r2SCAN+rVV10 gives the Y-Ru-Ga compound YRuGa3 in Pm-3m a shear modulus of 69 GPa and a Young's modulus E of 174 GPa. rev-vdW-DF2 gives the platinum titanium sulfide Pt11TiS24 in R-3 a mass density of 7.34 g/cm^3 and a formation energy ΔE_cp relative to the most competing phases of 22 meV/atom. r2SCAN predicts that a (10-14) slab of lithium vanadium oxide LiVO3 in R-3 has a surface energy γ of 0.45 J m-2. r2SCAN predicts that the Hf-Pt-Zn compound HfPt2Zn in Pmmn has an E_f of -0.99 eV/atom. r2SCAN with independent particles and r2SCANh's gap gives the magnesium cadmium tin sulfide Mg8Cd15SnS24 in P1 (gap: own, wavelength: 589, thickness: 500) a variation of the optical absorption onset with polarisation of 0.14 eV, an α(589 nm) of 0.74 per μm, a photovoltaic efficiency limit for an absorber thickness of 500 nm of 14.0 % and an independent-particle electronic dielectric constant of 4.89. r2SCAN+rVV10, averaged at 300 K predicts that Ta3O6N in Cm has an average effective mass of holes of 24.00 m0. r2SCAN predicts that Zr3CBi in Pnma has a shear modulus of 59 GPa and a Young's modulus E of 154 GPa. RPBE gives the (10-1) surface of Zr2Se3 in C2/m a DFT (RPBE) adsorption energy for H* of 0.40 eV, a ΔE_OH* (RPBE) of -0.90 eV and an energy of adsorption of H minus that of OH using the Hammer–Hansen–Nørskov revised PBE (RPBE) functional of 1.30 eV. r2SCAN+rVV10 gives a (0001) slab of γ-GaSe in R3m a surface energy γ of 0.13 J m-2. r2SCANh predicts that the yttrium zinc palladium sulfide Y16Zn7PdS32 in P-43m has an atomic volume of 23.6 Å^3/atom. r2SCAN gives the hafnium tin oxide HfSn3O8 in P2 a shear modulus of 87 GPa and a Young's modulus E of 228 GPa. PBEsol gives the (11-20) surface of BaAl5 in P6/mmm an electron work function of 3.79 eV. r2SCAN predicts that the (001) surface of BaMg5Ga2 in Immm has a surface energy γ of 0.78 J m-2. r2SCAN predicts that the cobalt nickel silicide CoNi3Si4 in Pm has a mass density of 6.12 g/cm^3, a formation energy ΔE_cp relative to the most competing phases of 6 meV/atom, an atomisation energy per atom of 5.13 eV/atom and a DOS(E_F) of 0.25 per eV per atom. r2SCAN predicts that a nitrogen interstitial defect (N_i) in Co-Ga compound Co8Ga in I4/mmm has a single-atom nitrogen binding energy in the host of -1.04 eV, a relaxation volume of one N interstitial of 6.7 Å³ and a total magnetic moment of the cell with one extra N atom relative to the pristine cell of -0.73 μB. r2SCAN gives a (11-20) slab of Sc-Pd-Sn compound Sc2Pd3Sn in P-3m1 an adsorption energy of the undissociated CH4 molecule with the r²SCAN meta-GGA of -0.21 eV. the study of adsorption in HSE06 (starting from r2SCAN's structures) predicts that the (100) surface of Nb2NiAs in P21/m has a HSE06 ΔE_ads(O) of -1.678 eV. HSE06+D3 gives the indium tin selenide InSnSe3 in P-31m a theoretical bandgap energy of 0.65 eV. r2SCAN gives the sodium silver selenide Na3AgSe2 in Ibam a bulk modulus K of 27 GPa. r2SCAN+rVV10 predicts that the Ra-Cu compound RaCu in P6_3/mmc (remark: another defect is cheaper) has a formation energy E_f of the most favorable swap defect between two different elements of 3.29 eV. r2SCAN+rVV10 predicts that YB3O6 in C2/c has an atomic volume of 9.5 Å^3/atom. r2SCAN gives the zinc manganese tantalum oxide Zn3Mn2Ta4O16 in P1 an atomic volume of 11.5 Å^3/atom. In the lab, LaNi5 (P6/mmm) shows a density of 8.27 g/cm³ (CaCu5 type, calculated from unit cell). r2SCAN predicts that CaCu5-type LaNi5 has a mass density of 8.57 g/cm^3, a formation energy ΔE_cp relative to the most competing phases of -43 meV/atom, an atomisation energy per atom of 4.75 eV/atom and a DOS(E_F) of 0.69 per eV per atom. r2SCAN gives the (212) surface of Ti2Ni2In in P42/mnm (no spin) a surface energy γ of 1.93 J m-2.